formula; symmetry; functional; remark; highest-frequency Γ mode without LO–TO splitting [1/cm]
K2SiCl6; Fm-3m; GGA-PBEsol; without LO-TO splitting; 420
CdHg6Te7; R3m; Stillinger-Weber (force field); without LO-TO splitting; 198
Ag2Zn2TeO6; No. 12; r²SCAN; without LO-TO splitting; 667
BaNi2P2; No. 139; GGA-PBEsol; without LO-TO splitting; 342